At the PET-OMat-S (machine-learned potential) level, Br₂ClHK₂Rb₂ [P2/m, no. 10] shows an energy of mixing from K4HClBr2 and Rb4HClBr2 in the P2/m structure of 8.879 meV/atom.